compound, space group, system, method, remark, result
NiAl, Pm-3m, Ru on Ni's site, PBEsol + defect scattering theory, not checked against measurements, dilute-limit defect resistivity per at.% 5.81 μΩ cm per at.%
amorphous SiO₂ (densified), -, one H2O molecule, transition-state theory on r²SCAN on r²SCAN+rVV10 geometries, not checked against measurements; the glass is a bond-switching model; uncertain by an order of magnitude or more; a real film may be far more permeable; in some cells a lower path may be missing, "log10 P (P in mol m⁻¹ s⁻¹ Pa⁻¹, dilute gas, 200 °C, median of 5 cells) -26.0; log10 P (P in mol m⁻¹ s⁻¹ Pa⁻¹, dilute gas, 400 °C, median of 5 cells) -22.8; log10 P (P in mol m⁻¹ s⁻¹ Pa⁻¹, dilute gas, 900 °C, median of 5 cells) -19.5"
Si(001)-2×1 with all other surface sites capped by H, -, "band of the Ge-H stretch of GeH bonded to Ge and two Si (one mode per cell) at the reacting site after the step NH3(g) → NH2* + H* (at the two atoms of one dimer (bare Ge and bare Ge)), 2.4 nm² supercell", r²SCAN+rVV10, "not checked against measurements; this method's intensities are noisy on Si and Ge, and weak ones by twofold or more; the product may have lower forms", surface-normal component of the infrared intensity per cell 20 km/mol
amorphous In-Ga-Zn oxide (In:Ga:Zn = 1:1:4), -, "Zn atom (bonded to 4 O at 1.90 to 2.10 Å) (the lower in coupling of 2 such), defect-free, quenched sample 2", LAK on r²SCAN geometries, "such values missed their lab check; a learned potential made the glass; the sign means little, as η is near 1", zinc-67 quadrupolar coupling C_Q -22.7 MHz
"amorphous WO₃, OH coverage 4.1 nm⁻² (native WOx model)", -, "reaction EtOH → OEt* + H* (by O-H scission; EtOH = ethanol), 1.46 nm² surface unit cell", ωB97M-V//r²SCAN+rVV10, r2SCAN+rVV10 missed its lab check on barriers; one patch of a glass that a learned potential made, surface reaction barrier starting from the adsorbed state 1.24 eV; apparent activation energy relative to the separated reactants 0.36 eV
"(Zn, Zr)-codoped w-AlN with Zn on 16.7% and Zr on 16.7% of cation sites", -, "(0001) film, -1% biaxial strain, one Al₃₂Zn₈Zr₈N₄₈ SQS, single-domain", r²SCAN+rVV10, not checked against measurements, "piezoelectric tensor component e33 1.82 C m⁻²; piezoelectric tensor component e31 -0.73 C m⁻²; piezoelectric tensor component e15 -0.41 C m⁻²; e31,f piezoelectric coefficient of a substrate-clamped film -1.53 C m⁻²"
adsorbate-free Cu(111) surface, -, "ordered monolayer of the phosphonic acid C12H11O3P (R-PO(OH)2 → RPO3H* + ½ H2, R = biphenyl-4-yl), coverage 4.55 molecules nm⁻², 2 per surface cell", BEEF-vdW on rev-vdW-DF2 geometries, not checked against measurements, energy change per molecule on reaction of the gas with the uncoated surface (negative if energy is released) -1.25 eV; φ (uncoated substrate) 4.99 eV
Al₂Y, Fd3̄m, "randomly located aluminum vacancy defects (V_Al), defect-to-lattice-site ratio 5.9:100, corresponding to 9% of the aluminum positions", GGA-PBEsol, -, typical spacing from one yttrium atom to the closest other yttrium atom 3.34 Å; typical nearest-neighbor distance from Y to Al 3.20 Å; typical spacing from one aluminum atom to the closest other aluminum atom 2.74 Å
[Pt(C₂H₃N₃)(H₂O)₃]²⁺ dissolved in water, -, "square planar, singlet, ligand bound by 1 ring N, protonated at ring N; ligand, in any protonation state: 1,2,4-triazole", ωB97M-V/SMD//B3LYP-D4 with no outer waters, -, HOMO energy -10.242 eV; LUMO level (possibly a diffuse orbital) 0.304 eV; continuum-model energy of solvation -857.3 kJ mol⁻¹; dipole moment about the center of mass 6.87 D
non-crystalline In–Ga–Zn oxide with [In]:[Ga]:[Zn] = 4:2:3, -, "In atom (bonded to 6 O; 3.59 Å from the defect) at interstitial H (charge -1; as H on metal; nearest metals In at 1.8 Å, In at 2.0 Å, Ga at 2.1 Å, In at 2.6 Å and In at 3.5 Å)", LAK on r²SCAN geometries, "such values missed their lab check, which had only other elements; a learned potential made the glass; usually not the lowest form at this charge", ¹¹⁵In quadrupole coupling C_Q (eQV_zz/h) 175 MHz
gallium mononitride, -, "Be dopant on a Ga site, spin magnetic moments of 1 and 0 μB in charge states 0 and -1, respectively", r2SCAN meta-GGA, one charge would lose its carrier to a band; this level is far from its measurements, "total mass-weighted distortion ΔQ (0/-1) 2.33 amu^½ Å; max. atomic displacement, 0/-1 0.39 Å"
amorphous form of Ga₂O₃, -, "O atom (neighbours Ga at 1.87 Å (which has 5 O), Ga at 1.89 Å (5 O), Ga at 1.89 Å (4 O); 2.71 Å from the defect) at an O vacancy (charge +2; the missing O was bonded to 3 Ga; nearest metals Ga at 1.9 Å, Ga at 2.1 Å, Ga at 2.3 Å, Ga at 3.0 Å and Ga at 3.1 Å)", r²SCAN with a full core hole, such values missed their lab check; a learned potential made the glass; includes a lasting rearrangement of the glass, chemical shift of the O K absorption edge onset vs. the same atom with the defect absent -0.31 eV; defect-induced shift of the same atom's O K-edge absorption centroid 0.16 eV
amorphous InGaZnO4, -, "Zn atom (bonded to 4 O; to 5 O without the defect; 3.74 Å from the defect) at an O vacancy holding one H (charge -1; as H on metal; the missing O was bonded to 2 In, 1 Ga and 1 Zn; nearest metals In at 1.6 Å, In at 2.0 Å, Zn at 2.2 Å, Ga at 3.3 Å and Ga at 3.4 Å)", r2SCAN meta-GGA, "such values missed their lab check; a learned potential made the glass; metals trap two of the electrons, and in HSE06 such forms are almost never as stable as charge +1; the sign means little, as η is near 1", zinc-67 quadrupolar coupling C_Q 18.0 MHz; electric-field-gradient (EFG) asymmetry η 0.96
formation of Ti(CH₃CH(CH₂)CH₃)I3* and Al(CH₃CH(CH₂)CH₃)2I* from TiI₃* and Al(CH₃CH(CH₂)CH₃)3I* on the Al-terminated (110) facet of Al₃Ti, -, -, optB88-vdW//rev-vdW-DF2, "the same calculation in rev-vdW-DF2 missed its lab check; only an estimate, as no saddle converged", activation barrier with respect to the separately adsorbed reactants 1.03 eV
2H-MoS₂ (P63/mmc) doped on the S site to As/(As + S) = 6.25% (2.3×10²¹ cm⁻³), -, "non-SOC calculation, bulk layered phase, ordered array of charge-neutral dopants, undoped lattice constants from r2SCAN+rVV10", TASK on r²SCAN+rVV10 geometries, not checked against measurements, free-hole density normalized to the dopant density (p/N_dop) 1
gaseous Cu(NH2)(acac), -, name: (acetylacetonato)(amido)copper, binary-encounter-Bethe (BEB) theory on Hartree-Fock orbitals with an ωB97M-V threshold, not checked against measurements; its ionization threshold is unsure; Hartree-Fock's electronic state may differ from DFT's, total ionization cross section at an incident electron energy of 10 eV 0.514 Å²; total ionization cross section at an incident electron energy of 12 eV 1.18 Å²; total ionization cross section at an incident electron energy of 15 eV 2.45 Å²; total ionization cross section at an incident electron energy of 20 eV 5.76 Å²; total ionization cross section at an incident electron energy of 30 eV 11.3 Å²; total ionization cross section at an incident electron energy of 50 eV 16.6 Å²
gold, Fm3̄m, "exchange of a solute W atom with a neighboring Au vacancy, 2.92 Å hop along (0, 0.5, 0.5) in fractional coordinates", RPBE, not checked against measurements; sensitive to the k-points; not relaxed in its magnetic state; may depend on the cell's size, forward hop barrier 1.15 eV
the reaction Ir(MeCp)(cod)* → Ir(cyclo[C(CH2)CHCHCHCH])(cod)* + H* on Ir(111) precovered with 0.6 (MeCp) per nm², -, "1.61 nm² cell, cod: 1,5-cyclooctadiene", rev-vdW-DF2, this method missed its lab check on clean surfaces' barriers; it binds differently on the clean surface, ΔE_TS relative to the clean surface (gas-phase reference for both) 0.26 eV
germanium, -, "F-P pair (Fᵢ–P(Ge)), at the measured lattice, charge 0, C3v symmetry, local vibrational mode: the highest of 2, 2-fold degenerate", r2SCAN meta-GGA, the cell may be too small, proportion of the vibrational mode's kinetic energy localised on the phosphorus of the defect 0.76; kinetic energy fraction of the mode localised on the largest contributor of the 3 Ge neighbours at 2.41 Å from the defect P 0.06; kinetic energy fraction of the mode localized on the 2nd largest contributor of the 3 Ge neighbors at 2.41 Å from the defect P 0.06; mode KE fraction on one Ge at 2.41 Å from defect P (3rd highest of 3 values) 0.06; fraction of the mode's kinetic energy on a Ge atom 2.09 Å from the defect's F atom 0.02
wurtzite-phase Al₀.₆₇Sc₀.₃₃N(0001) layer between two platinum (111) contacts held at the same potential, -, "8 cation planes thick, ordered alloy with zigzag chains of the rarer cation, fcc Pt strained to fit the film, abrupt single-domain model, with Mg in place of all the outermost cations at its top interface, polarized away from the top interface, planes counted from the interface that the polarization points away from", r²SCAN+rVV10, not checked against measurements, mean cation Bader charge q_Bader in cation plane 7 2.24 e; mean cation Bader charge q_Bader in cation plane 8 2.20 e
pseudomorphic Ru on Os(0001), -, 3 monolayers, r²SCAN+rVV10, -, "work function Φ 5.05 eV; shortest adlayer–Os(substrate) interatomic distance, first adlayer 2.66 Å; q_Bader per atom (first layer) 0.03 e; absolute value of the Hirshfeld-projected spin moment per atom, top layer 0.00 μ_B; surface-layer d-band centre with respect to the Fermi level -1.55 eV"
gaseous AlMe(iBu), -, name: isobutyl(methyl)aluminium, ωB97X-D3(BJ), -, energy of zero-point vibrations 4.261 eV
amorphous ternary oxide containing indium and gallium in a mole ratio of 1 to 1, -, "O atom (bonded to 1 In and 2 Ga; to 2 In and 2 Ga without the defect; 2.55 Å from the defect) at an O vacancy holding one H (charge -1; as H on metal; the missing O was bonded to 1 In and 2 Ga; nearest metals In at 1.5 Å, Ga at 1.7 Å, Ga at 2.7 Å, Ga at 3.5 Å and In at 3.7 Å)", r2SCAN meta-GGA, "not checked against measurements; a learned potential made the glass; metals trap two of the electrons, and in HSE06 such forms are almost never as stable as charge +1; without the cell's charged background, about 0.2 eV higher per unit of positive charge; with the core hole its sign may differ", initial-state oxygen 1s core-electron binding energy minus its mean value in the film without defects -0.19 eV; initial-state O 1s core-level shift (CLS) from the same atom's binding energy in the pristine structure -0.29 eV
Ni_Nb defect 4.1 Å beneath the Si-terminated (101̄2) surface of NbSi₂, -, -, BEEF-vdW on rescaled rev-vdW-DF2 geometries, the same calculation in rev-vdW-DF2 missed its lab check on pure metals, substitution energy relative to bulk Nb and ferromagnetic bulk Ni 2.35 eV
monoclinic hafnium dioxide, -, "interstitial C atom, charge +2, C1 symmetry, local vibrational mode: the 3rd highest of 3, mostly of atoms other than the defect's C", PBEsol at r²SCAN's lattice, "its lab check passed, but had no case like this; may lie within the host's longitudinal optical band", mode frequency (harmonic) 819 cm^-1
copper dialuminide, I4/mcm, "Cl bound to the Al vacancy, 4 Al and 2 Cu around the chlorine atom", RPBE on rescaled r²SCAN geometries, not checked against measurements, "vacancy trapping energy of interstitial chlorine neglecting zero-point energy (positive when trapping is favorable) 1.42 eV; Cl–vacancy binding energy (relative to interstitial Cl, positive for attraction, with r2SCAN ZPE correction) 1.43 eV"
gaseous Rh(iPr-amd)(chd), -, "chd: 1,3-cyclohexadiene, iPr-amd: N,N'-diisopropylacetamidinato", PBE0-D3(BJ), -, "dipole moment of the molecule, μ 1.49 D; HOMO level -5.31 eV; calculated HOMO–LUMO gap 4.56 eV; E_ZPE 969.1 kJ mol⁻¹; standard molar entropy at 298 K 604 J/(mol K); harmonic frequency of the strongest IR band 1568 cm^-1"
an intermediate of the gas-phase ligand exchange Pt(CH3)2(cod) + Si2H6 → PtH(CH3)(cod) + CH3SiH2SiH3, -, "singlet, whose only reacting bonds are the old Pt-C and the new Pt-H; cod: 1,5-cyclooctadiene", ωB97X-D3(BJ), -, "entropy with respect to the infinitely separated reactants (298 K, 1 bar) -173.1 J/(mol K); Pt–Si bond length (additional bond between the reactants) 2.30 Å; Mayer bond order of the additional Pt–Si bond between the two reactants 0.88; q_Hirshfeld (first reactant fragment) 0.20 e"
antipolar orthorhombic (Pbca) HfO2 with Sr on 3.12% of the cation sites and compensating vacancies on 1.56% of the O sites, -, "clamped to the polar phase's (001) plane at +1% biaxial strain, in its own lowest orientation, one quasi-random Hf31SrO63 cell", HSE06 on r²SCAN+rVV10 geometries, not checked against measurements, "highest occupied level relative to that of the polar Pca2_1 film, aligned at the anions -0.07 eV; CBO with respect to the polar Pca21 film, aligned at the anions 0.58 eV"
CH₂CH* → C₂H₂* + H* on Rh(211), -, -, harmonic transition-state theory on rev-vdW-DF2, this method missed its lab check on barriers, "log10 of the forward rate constant in s⁻¹ at 200 °C 10.7; log10 of the forward rate constant in s⁻¹ at 300 °C 11.0; log10 of the forward rate constant in s⁻¹ at 400 °C 11.3; log10 of the site-normalized backward rate constant in s⁻¹ at unit coverages, 300 °C 5.9"
an adlayer of Cp on Mo(110), -, 1.75 nm² cell, rev-vdW-DF2, "not checked against measurements; a forced packing, past saturation", "average formation energy per adsorbate at a coverage of 4.6 nm⁻², relative to gas-phase CH₄ and H₂ 4.59 eV"
adsorbate-free Co(0001) surface, -, "ordered monolayer of the phosphonic acid C6H7O3P (R-PO(OH)2 → RPO3* + H2, R = phenyl), coverage 4.76 molecules nm⁻², 2 per surface cell", optB88-vdW on rev-vdW-DF2 geometries, this kind of calculation missed its lab check; such changes were mostly too negative; noisy by about 0.05 eV, coating-induced work function change -1.83 eV